Within DFT-r2SCAN, Li2InAl in No. 166 is found to have a width of the photon-energy range with indefinite permittivity of 0.00 eV, a chroma C* of 4, a L* of 83, an a* of 1, a b* of -4 and a minimum plasma frequency over polarization directions of 2.60 eV.
Within DFT-r2SCAN, Mg4Zr12C3N13 in No. 166 is found to have a width of the photon-energy range with indefinite permittivity of 0.00 eV, a chroma C* of 26, a L* of 41, an a* of 20, a b* of -17 and a minimum plasma frequency over polarization directions of 4.67 eV.
CdIn in No. 63 was studied in DFT-r2SCAN, where its width of the photon-energy range with indefinite permittivity equals 0.00 eV, its chroma C* equals 1, its L* equals 94, its a* equals -1, its b* equals -1 and its minimum plasma frequency over polarization directions equals 7.69 eV.
Within DFT-r2SCAN, Ge2Se3 in P-3m1 is found to have a width of the photon-energy range with indefinite permittivity of 0.00 eV, a chroma C* of 1, a L* of 70, an a* of 1, a b* of -1 and a minimum plasma frequency over polarization directions of 4.17 eV.